crystal  space group  system  functional  remark  result
GaAs with Zn impurities at 10^18 cm⁻³, grown at 650 °C under conditions corresponding to 0.3 on a scale from anion-poor (0) to anion-rich (1)  -  -  Ours   (r2SCAN)  in holes, at the solubility limit  log10 of the maximum achievable doping in cm⁻³ 20.16
(110) cubic OsTh surface  Pm$\bar{3}$m, cubic  -  PBE  -  workfunction 3.27 eV
Si: the Si(001) surface with 1 Sb, 1 Si and 3 H added, structure 8f566d  -  -  Ours   (PBEsol)  -  E − E$_{start}$ -1.98 eV
Ti2Mo5S13  R3  (0001) surface  RPBE  relaxed again to a c axis 12% longer than its try's  DFT-RPBE adsorption energy E$_{ads}$ of H -0.34 eV; DFT-RPBE adsorption energy E$_{ads}$ of S -1.68 eV; RPBE adsorption energy difference E$_{ads}$(H) − E$_{ads}$(S) 1.34 eV